Zn3Al2Si3N8 [Pm], C substituting for N (site 6 of 8), 1 in 16 by OFR2 => density of states within about 0.4 eV of the Fermi energy 0.081 states/eV per atom